Computed values

La2MnIr4P3 (lanthanum manganese iridium phosphide) (space group P-4m2, No. 115) / DFT-r2SCAN / field gradient Vzz (La): 2.41 ×10²¹ V/m² / field gradient's asymmetry (La): 0.79 / quadrupole coupling size (La): 12.0 MHz / highest NQR line (La): 2.40 MHz / field gradient Vzz (Mn): 1.52 ×10²¹ V/m² / field gradient's asymmetry (Mn): 0.00
Sc3Sn intermetallic (space group Pm-3m, No. 221) / DFT-r2SCAN / field gradient Vzz (Sc): -3.23 ×10²¹ V/m² / field gradient's asymmetry (Sc): 0.00 / quadrupole coupling size (Sc): 17.2 MHz / highest NQR line (Sc): 3.69 MHz / field gradient Vzz (Sn): 0.00 ×10²¹ V/m²
Rb3KAg2As2 (rubidium potassium silver arsenide) (space group Pm, No. 6) / r²SCAN+rVV10 / field gradient Vzz (K): -0.99 ×10²¹ V/m² / field gradient's asymmetry (K): 0.30 / quadrupole coupling size (K): 1.44 MHz / highest NQR line (K): 0.730 MHz / field gradient Vzz (Ag): -20.7 ×10²¹ V/m² / field gradient's asymmetry (Ag): 0.16
Ti5TaRh2 (space group I4/mmm) / DFT-r2SCAN / field gradient Vzz (Ta): -15.8 ×10²¹ V/m² / field gradient's asymmetry (Ta): 0.10 / quadrupole coupling size (Ta): 1209 MHz / highest NQR line (Ta): 259 MHz / field gradient Vzz (Rh): 9.28 ×10²¹ V/m² / field gradient's asymmetry (Rh): 0.24
Pd6SiSb2 (space group P-62m) / DFT-r2SCAN / field gradient Vzz (Si): -1.17 ×10²¹ V/m² / field gradient's asymmetry (Si): 0.00 / field gradient Vzz (Sb): 11.9 ×10²¹ V/m² / field gradient's asymmetry (Sb): 0.00 / quadrupole coupling size (Sb): 157 MHz / highest NQR line (Sb): 47.0 MHz
ScFeB2 (scandium iron boride) (space group Pnma, No. 62) / DFT-r2SCAN / field gradient Vzz (B): -0.44 ×10²¹ V/m² / field gradient's asymmetry (B): 0.32 / quadrupole coupling size (B): 0.436 MHz / highest NQR line (B): 0.222 MHz
BaCdPF (space group P4/nmm, No. 129) / DFT-r2SCAN / field gradient Vzz (Ba): 3.51 ×10²¹ V/m² / field gradient's asymmetry (Ba): 0.00 / quadrupole coupling size (Ba): 20.0 MHz / highest NQR line (Ba): 10.0 MHz / field gradient Vzz (Cd): -1.03 ×10²¹ V/m² / field gradient's asymmetry (Cd): 0.00
ScZrGa6 intermetallic (space group P4/mmm, No. 123) / DFT-r2SCAN / field gradient Vzz (Sc): -0.27 ×10²¹ V/m² / field gradient's asymmetry (Sc): 0.00 / quadrupole coupling size (Sc): 1.43 MHz / highest NQR line (Sc): 0.307 MHz / field gradient Vzz (Zr): 0.37 ×10²¹ V/m² / field gradient's asymmetry (Zr): 0.00
LaMgGa2Al2 intermetallic (space group P-3m1, No. 164) / DFT-r2SCAN / field gradient Vzz (Al): 0.92 ×10²¹ V/m² / field gradient's asymmetry (Al): 0.00 / quadrupole coupling size (Al): 3.25 MHz / highest NQR line (Al): 0.974 MHz
NiWO4 (space group P2/c) / r²SCAN+U / field gradient Vzz (Ni): -0.47 ×10²¹ V/m² / field gradient's asymmetry (Ni): 0.22 / quadrupole coupling size (Ni): 1.84 MHz / highest NQR line (Ni): 0.928 MHz / field gradient Vzz (W): 18.8 ×10²¹ V/m² / field gradient's asymmetry (W): 0.49
SrPdIn6 intermetallic (space group P4/mmm, No. 123) / DFT-r2SCAN / field gradient Vzz (Sr): 2.80 ×10²¹ V/m² / field gradient's asymmetry (Sr): 0.00 / quadrupole coupling size (Sr): 20.6 MHz / highest NQR line (Sr): 3.44 MHz
ZrTi4Cu (space group P4/mmm) / DFT-r2SCAN / field gradient Vzz (Zr): -9.43 ×10²¹ V/m² / field gradient's asymmetry (Zr): 0.00 / quadrupole coupling size (Zr): 40.1 MHz / highest NQR line (Zr): 12.0 MHz / field gradient Vzz (Cu): -4.32 ×10²¹ V/m² / field gradient's asymmetry (Cu): 0.00
LaAgTeS (space group R-3m) / r²SCAN+rVV10 / field gradient Vzz (Te): 1.28 ×10²¹ V/m² / field gradient's asymmetry (Te): 0.00 / field gradient Vzz (S): -0.55 ×10²¹ V/m² / field gradient's asymmetry (S): 0.00 / quadrupole coupling size (S): 0.922 MHz / highest NQR line (S): 0.461 MHz
TlInSiF6 (space group P3m1) / DFT-r2SCAN / field gradient Vzz (Tl): 4.08 ×10²¹ V/m² / field gradient's asymmetry (Tl): 0.00 / field gradient Vzz (In): 1.09 ×10²¹ V/m² / field gradient's asymmetry (In): 0.00 / quadrupole coupling size (In): 20.3 MHz / highest NQR line (In): 3.38 MHz
Ti2Rh intermetallic (space group I4/mmm, No. 139) / DFT-r2SCAN / field gradient Vzz (Ti): 1.16 ×10²¹ V/m² / field gradient's asymmetry (Ti): 0.00 / quadrupole coupling size (Ti): 6.93 MHz / highest NQR line (Ti): 1.49 MHz / field gradient Vzz (Rh): -1.25 ×10²¹ V/m² / field gradient's asymmetry (Rh): 0.00
Sr2(Cl2)(SeO4)2 (space group C2/m) / DFT-r2SCAN / field gradient Vzz (Cl): 56.4 ×10²¹ V/m² / field gradient's asymmetry (Cl): 0.02 / quadrupole coupling size (Cl): 111 MHz / highest NQR line (Cl): 55.7 MHz